Simulation summary

compound	symmetry	case	functional	remark	result
hexagonal NbS	P-6m2	r2SCAN-optimized geometry	HSE06	-	average carrier speed at the Fermi level 7.10 ×10⁵ m/s
clean Cu2O(111)	-	ordered monolayer of the sulfonic acid C10H5F17O3S (R-SO3H → RSO3* + H*, R = 1H,1H,2H,2H-perfluorodecyl, H* on a surface anion), packing density 2.15 molecules/nm², 2 per supercell	rev-vdW-DF2	this kind of calculation missed its lab check; a non-stoichiometric surface may be more stable; includes a rearrangement of the surface	coating thickness t (highest atom of the surface before coating to highest atom of the monolayer, H ignored) 10.2 Å